First-principles data

- interstitial C at the Σ11 (113)[1-10] symmetric tilt grain boundary in fluorite CoSi2, 1.07 solute atoms per nm²: RPBE (remark: not checked against measurements) E$_{seg}$ at the most stable site vs. the same site type in bulk CoSi$_2$ (negative if bound) -1.18 eV